DFT results

V_O defect in the interface region of SiO₂ on Si(110), interface 2, depth 4.7 Å into a-SiO₂, 2 silicon neighbors / DFT (r2SCAN) (remark: one site in one model; a metastable level in HSE06; the same calculation in HSE06 missed its lab check) / E(+2/+1) − E_V, with E_V of Si: 0.21 eV
amorphous In-Ga oxide (In:Ga = 2:1), O atom (bonded to 2 In and 1 Ga; 3.18 Å from the defect) at an O vacancy holding one H (charge +1; as H on metal; the missing O was bonded to 2 In and 1 Ga; nearest metals In at 2.0 Å, In at 2.1 Å, Ga at 2.8 Å, In at 3.1 Å and Ga at 3.2 Å) / HSE06 on r²SCAN geometries (remark: such values missed their lab check; a learned potential made the glass; includes a lasting rearrangement of the glass) / ¹⁷O quadrupole coupling C_Q (eQV_zz/h): 3.89 MHz
amorphous In-Zn-O with In:Zn = 5:1, O atom (bonded to 3 In and 1 Zn at 2.01 to 2.34 Å), quenched sample no. 2, free of defects / LAK on r²SCAN geometries (remark: such values missed their lab check; a learned potential made the glass) / ¹⁷O quadrupole coupling C_Q (eQV_zz/h): 1.95 MHz
P on Ta's site in amorphous Ta2N, mean over sites / DFT (r2SCAN) (remark: a learned potential made the glass) / q_Bader(P): -0.48 e / Bader volume of P: 16.6 Å^3 / magnetic moment of P: 0.0 μB / shortest interatomic distance from P: 1.95 angstrom
N occupying the oxygen site in amorphous 1:2:1 In-Ga-Zn oxide, original O-site coordination: Ga, Zn and In at 1.84, 1.92 and 2.10 Å, respectively / HISS (remark: a learned potential made the glass; not checked against measurements, and a related check on crystals missed; a single hole may be bound too weakly; one site in one model) / (+1/0) CTL below the CBM: 2.23 eV / (+1/0) CTL above the VBM: 1.54 eV
gaseous RuCp, name: (cyclopentadienyl)ruthenium / binary-encounter-Bethe (BEB) theory on Hartree-Fock orbitals with an ωB97M-V threshold (remark: not checked against measurements; Hartree-Fock's electronic state may differ from DFT's) / total ionisation cross section σ_ion for 8 eV electrons: 0.465 Å² / total ionisation cross section σ_ion for 10 eV electrons: 1.31 Å² / total ionisation cross section σ_ion for 12 eV electrons: 2.67 Å² / total ionisation cross section σ_ion for 15 eV electrons: 4.72 Å² / total ionisation cross section σ_ion for 20 eV electrons: 8.29 Å² / total ionisation cross section σ_ion for 30 eV electrons: 13.2 Å²
a-InGaZnO (In:Ga:Zn = 1:3:2), In atom (bonded to 5 O at 2.08 to 2.30 Å), quenched sample no. 7, free of defects / r²SCAN with semicore states (remark: such values missed their lab check, which had only other elements; a learned potential made the glass) / ¹¹⁵In quadrupolar coupling constant C_Q: 185 MHz
free pair of neutral boron and silicon atoms, lowest state found, E(AB) − E(A) − E(B) / scalar-relativistic MP2 (remark: not checked against measurements) / pair potential V(r) at r = 0.7 Å: 78.32 eV / pair potential V(r) at r = 0.8 Å: 51.27 eV / pair potential V(r) at r = 0.9 Å: 34.45 eV / pair potential V(r) at r = 1 Å: 22.94 eV / pair potential V(r) at r = 1.1 Å: 14.70 eV / pair potential V(r) at r = 1.2 Å: 8.887 eV
the aqueous cleavage of the Si-N bond of Si(CH3)3-NHSiH3 (a cluster model of SiCN) by acid hydrolysis with H3O⁺, 3 further explicit waters, etchant at 1 mol/L, associative path / ωB97M-V/SMD//B3LYP-D4 (remark: this method missed its lab check; in ωB97M-V/SMD it lies below a neighboring minimum, so is no barrier from that side) / Gibbs free energy of TS2 (Si–N bond cleavage) relative to the separated reactants at 25 °C: 28.0 kJ mol⁻¹
gas-phase ion-pair formation e⁻ + Ti(NEt2) → Ti⁻ + NEt2⁺ (rearranged) + e⁻ / r²SCAN-D4//ωB97X-D3(BJ) (remark: not checked against measurements; a ground state's spin is unsure) / thermochemical threshold E_th(0 K): 7.91 eV
hexagonal lanthanum(III) oxide, point defect Naᵢ, atoms exchanged with reservoirs of the pure elements / r²SCAN with HSE06 band edges (remark: a lower state may be missing; not checked against measurements) / formation energy with the Fermi level at midgap: 0.58 eV / q minimizing the formation energy E_f(q) at E_F = E_g/2 above the VBM: 1 e
gaseous InCl2(PH3), name: dichloro(phosphine)indium / ωB97M-V//ωB97X-D3(BJ) / energy of the optimised cation relative to the vertically ionised molecule: -1.15 eV / anion energy change on optimisation from the neutral molecule's geometry: -0.92 eV
a-InGaZnO (In:Ga:Zn = 4:2:3), O atom (bonded to 1 In, 1 Ga and 1 Zn; 3.34 Å from the defect) (the lower in coupling of 2 such) at an O vacancy holding one H (charge -1; as H on metal; the missing O was bonded to 2 In and 2 Zn; nearest metals In at 2.1 Å, Zn at 2.2 Å, Zn at 2.3 Å, In at 2.4 Å and In at 2.8 Å) / LAK on r²SCAN geometries (remark: such values missed their lab check; a learned potential made the glass; it may ionize in a larger cell; metals trap two of the electrons, and in HSE06 such forms are almost never as stable as charge +1) / ¹⁷O quadrupole coupling C_Q (eQV_zz/h): 3.84 MHz
amorphous SiO2 with 4.1 OH per nm², reaction O-SiH(NMe2)2* + H2O → O-SiH(NMe2)(OH)* + HNMe2 (co-reactant's ligand exchange; following O-H* + SiH(NMe2)3 → O-SiH(NMe2)2* + HNMe2; the grafted Si is bonded to one O of the surface), 1.45 nm² cell / transition-state theory on r²SCAN+rVV10 (remark: this method missed its lab check on barriers; a higher saddle may lie on the way; one patch of a glass that a learned potential made) / log rate (base 10, s⁻¹ per free site) with the gas at 1 Torr as the initial state, at 100 °C: 4.3 / log rate (base 10, s⁻¹ per free site) with the gas at 1 Torr as the initial state, at 200 °C: 4.0 / log rate (base 10, s⁻¹ per free site) with the gas at 1 Torr as the initial state, at 300 °C: 3.9 / log rate (base 10, s⁻¹ per free site) with the gas at 1 Torr as the initial state, at 400 °C: 3.8 / log10 k (s⁻¹) for barrier crossing from the adsorbed state, 100 °C: 8.2 / log10 k (s⁻¹) for barrier crossing from the adsorbed state, 200 °C: 9.3
wurtzite AlN co-doped with Mg (16.7% of cation sites) and Si (16.7% of cation sites), (0001) growth plane, 0% biaxial strain, one quasi-random Al₃₂Mg₈Si₈N₄₈ simulation cell, free of domain walls / DFT (r2SCAN) (remark: the same calculation in r2SCAN+rVV10 missed its lab check) / d33,f along the film normal: 4.01 pm/V
interstitial O in amorphous Ga-Zn-O with an Ga/Zn atomic ratio of 5/1, site that at defect charge 0 hosts a peroxo group, with two O–Ga bonds of 1.94 and 2.03 Å from one O and two of 1.91 and 2.08 Å from the other / DD-PBE0 (remark: a learned potential made the glass; not checked against measurements, and a related check on crystals missed; a single hole may be bound too weakly; one site in one model; a lower form of another sort isn't counted) / (0/-1) CTL below the CBM: 1.85 eV / (-1/-2) CTL below the CBM: 2.87 eV / (0/-1) CTL above the VBM: 2.80 eV / (-1/-2) CTL above the VBM: 1.78 eV
a shorted capacitor of polar (Pca21) Hf0.5Zr0.5O2 (001) between W(110) electrodes, 8 cation planes thick, ordered alloy, bcc W strained to fit the film, abrupt single-domain model, polarization counted from cubic fluorite, with 1/2 O added for each outermost cation at its top interface, polarized toward the top interface, planes counted from the interface that the polarization points away from / r²SCAN+rVV10 (remark: not checked against measurements) / Fermi-level density of states of cation layer 7: 0.0046 per eV per cation / Fermi-level density of states of cation layer 8: 0.090 per eV per cation
extra Ru atom in organosilicate glass (SiCOH) with one methyl group to each Si, averaged over the lowest-energy site in each cell / HSE06 on r²SCAN geometries (remark: not checked against measurements; the glass is a bond-switching model) / (+2/+1) CTL above the VBM: 1.64 eV / (+1/0) CTL above the VBM: 2.92 eV / (0/-1) CTL above the VBM: 5.27 eV
hydroxyl-terminated wurtzite ZnO(0001) with bridging OH at a surface density of 5.6 nm⁻², In atom (in CH4InO; bonded to O and C, and to 2 O of the surface) of the adsorbed product of the step O-InMe2* + H2O → O-InMe(OH)* + CH4 (earlier: InMe3 binds at O-H and loses Me as CH4), adsorption density 0.92 nm⁻² / PBEsol ΔSCF on r²SCAN+rVV10 geometries (remark: its lab check passed, but had no case like this; the slab has an unscreened polarization field; the slab's own field lowers the top's lines by roughly 0.2 eV against the substrate's; its calibration, in a metal, may not carry over; the product may have lower forms) / In 3d5/2 BE (vs. E_vac of the adsorbate-free surface, one-point calibration to experiment): 447.80 eV
c-elemental silicon, Se_Si–As_Si, total magnetic moment 0 μB for q = +1 and 1 μB for q = 0 / HISS (remark: such values missed their lab check) / relaxation energy in charge state +1, from the equilibrium geometry of charge state 0: 0.03 eV / HR factor, q = +1, starting at the q = 0 geometry: 1.5 / ħΩ (charge +1, +1/0 configuration coordinate): 24 meV / relaxation energy in charge state 0, from the equilibrium geometry of charge state +1: 0.03 eV / HR factor, q = 0, starting at the q = +1 geometry: 1.4 / ħΩ (charge 0, +1/0 configuration coordinate): 23 meV
amorphous InGaZnO4 (cooled at 3 K/ps), Ga atom (bonded to 5 O; 3.42 Å from the defect) at an O vacancy (charge 0; the missing O was bonded to 1 In, 1 Ga and 2 Zn; nearest metals Zn at 1.7 Å, Ga at 1.8 Å, Zn at 2.3 Å, In at 2.4 Å and Zn at 2.9 Å) / DFT (r2SCAN) (remark: such values missed their lab check; a learned potential made the glass) / C_Q(⁷¹Ga): -5.4 MHz / EFG asymmetry parameter η: 0.37
tetragonal stannous oxide, Hᵢ–V_Sn, charge -1, atom: O with 3 Sn at 2.10 to 2.13 Å, 2.5 Å from the defect / DFT (r2SCAN) / ground-state Bader charge of O: -1.29 e / change in O Bader charge relative to the perfect crystal: 0.03 e
amorphous In2O3, In atom (with a share of the trapped electrons; neighbours O at 2.12, 2.12, 2.14 and 2.20 Å; nearest metal In at 3.04 Å; 2.75 Å from the defect) at interstitial H (charge -1; as a hydroxyl; nearest metals In at 2.6 Å, In at 2.7 Å, In at 2.8 Å, In at 2.9 Å and In at 2.9 Å) / DFT (r2SCAN) (remark: such values missed their lab check, which had only other elements; a learned potential made the glass; it may ionize in a larger cell; metals trap two of the electrons, and in HSE06 such forms are almost never as stable as charge +1; includes a lasting rearrangement of the glass; the sign means little, as η is near 1) / ¹¹⁵In quadrupolar coupling constant C_Q: -121 MHz / EFG asymmetry parameter η: 0.99
an isolated pair of neutral Lu and Pt atoms, lowest electronic state found, head-on collision, by centre-of-mass energy / scalar-relativistic r²SCAN (remark: not checked against measurements) / internuclear separation at closest approach for E = 300 eV: 0.983 angstrom / internuclear separation at closest approach for E = 1000 eV: 0.760 angstrom / internuclear separation at closest approach for E = 3000 eV: 0.579 angstrom
Al₀.₆₇Sc₀.₃₃N (wurtzite), La content 16.7% of cation sites, (0001) epitaxial film, -3% biaxial strain, alloy modeled by one Al₂₄Sc₁₆La₈N₄₈ SQS / DFT (r2SCAN) (remark: not checked against measurements) / cell length a: 3.320 angstrom / c-axis lattice parameter: 5.362 angstrom
Al₀.₇₅Sc₀.₂₅N (wurtzite), La content 12.5% of cation sites, cell and ions relaxed to zero stress, one Al₃₀Sc₁₂La₆N₄₈ SQS cell, single ferroelectric domain / DFT (PBEsol) (remark: not checked against measurements) / second-order elastic constant C11: 228 GPa / second-order elastic constant C12: 130 GPa / second-order elastic constant C13: 114 GPa / second-order elastic constant C33: 198 GPa / second-order elastic constant C44: 71 GPa
adsorption structure of B₂H₆ on bare, non-hydroxylated m-HfO₂(1̄11), coverage 0.76 × 10¹⁴ cm⁻², molecular state / r²SCAN+rVV10 (remark: at best metastable, as a reacted form is lower in r2SCAN+rVV10) / minimum H-Hf distance between adsorbate H and surface Hf: 2.32 angstrom / maximum change in B–H bond length upon adsorption: 0.013 angstrom
amorphous In-Zn-O with In:Zn = 1:3, Zn atom (bonded to 3 O; to 4 O without the defect; 2.25 Å from the defect) at interstitial H (charge -1; as a hydroxyl; nearest metals Zn at 2.2 Å, Zn at 2.3 Å, Zn at 2.4 Å, Zn at 2.6 Å and In at 2.8 Å) / DFT (r2SCAN) (remark: such values missed their lab check; a learned potential made the glass; it may ionize in a larger cell; metals trap two of the electrons, and in HSE06 such forms are almost never as stable as charge +1) / ⁶⁷Zn C_Q: 27.5 MHz / EFG asymmetry parameter η: 0.39
O vacancy in amorphous In–Ga–Zn–O with a cation ratio In:Ga:Zn of 1:3:6, averaged over samples, E_F at the CBM, relative to ½O₂ / HISS (remark: a learned potential made the glass; not checked against measurements) / defect formation energy at the lowest-energy site, q = +2: 3.48 eV / defect formation energy at the lowest-energy site, q = 0: 2.86 eV
3C-carborundum, point defect Zn_Si, charge -2, defect conc. 1E20 cm-3, w/o free-carrier scattering / r²SCAN + T-matrix and Boltzmann transport (remark: this method missed its lab check on dopants that give free carriers; the defect's scattering is probably a little low; may not be converged in the phonon mesh) / κ_ph at T = 200 K: 364 W/m·K / κ_ph at T = 400 K: 189 W/m·K / κ_ph at T = 600 K: 132 W/m·K
intermediate formed during Si–N scission of Si(OH)₃-N(CH₃)₂ (SiCN model cluster) by OH⁻ in water, 3 further explicit waters, etchant at 1 mol/L, associative path; at this point: adduct / ωB97M-V/SMD//B3LYP-D4 / bond order (Wiberg) of the Si–N linkage to the departing fragment: 0.30 / IAO net charge q(Si) of the central atom: 1.81 e / IAO charge q(N) of the leaving atom: -0.47 e
the aqueous half-reaction [Cu(C4H5NO4)(H2O)3] + e⁻ ⇌ [Cu(C4H5NO4)(H2O)]⁻ + 2 H2O, ligand, in any protonation state: iminodiacetate / PBE0-D3(BJ)/SMD//B3LYP-D4 with 12 explicit outer waters (remark: the method's mean absolute error on like measurements is 0.19 V) / standard electrode potential vs SHE: -0.27 V